First-principles data

At the r²SCAN level, orthorhombic Au2CaP4 [#70] shows a 11 component of the elastic stiffness tensor in Voigt notation of 91.7 GPa, a 12 component of the elastic stiffness tensor in Voigt notation of 72.7 GPa, a 13 component of the elastic stiffness tensor in Voigt notation of 42.0 GPa, a 22 component of the elastic stiffness tensor in Voigt notation of 87.3 GPa, a 23 component of the elastic stiffness tensor in Voigt notation of 25.1 GPa and a 33 component of the elastic stiffness tensor in Voigt notation of 68.8 GPa.
According to r²SCAN, HfVGe [I4/mmm] has a 11 component of the elastic stiffness tensor in Voigt notation of 198 GPa, a 12 component of the elastic stiffness tensor in Voigt notation of 127 GPa, a 13 component of the elastic stiffness tensor in Voigt notation of 80.2 GPa, a 33 component of the elastic stiffness tensor in Voigt notation of 314 GPa, a 44 component of the elastic stiffness tensor in Voigt notation of 100 GPa and a 66 component of the elastic stiffness tensor in Voigt notation of 158 GPa.
According to r²SCAN, rhombohedral GaIr3Y2 [#166] has a 11 component of the elastic stiffness tensor in Voigt notation of 297 GPa, a 12 component of the elastic stiffness tensor in Voigt notation of 104 GPa, a 13 component of the elastic stiffness tensor in Voigt notation of 123 GPa, a 33 component of the elastic stiffness tensor in Voigt notation of 284 GPa, a 44 component of the elastic stiffness tensor in Voigt notation of 44.0 GPa and a 14 component of the elastic stiffness tensor in Voigt notation of 8.8 GPa.
According to r2SCAN+U+rVV10, TiCl3 [P-1] has a 11 component of the elastic stiffness tensor in Voigt notation of 51.0 GPa, a 12 component of the elastic stiffness tensor in Voigt notation of 16.9 GPa, a 13 component of the elastic stiffness tensor in Voigt notation of 4.4 GPa, a 22 component of the elastic stiffness tensor in Voigt notation of 46.5 GPa, a 23 component of the elastic stiffness tensor in Voigt notation of 5.8 GPa and a 33 component of the elastic stiffness tensor in Voigt notation of 25.6 GPa.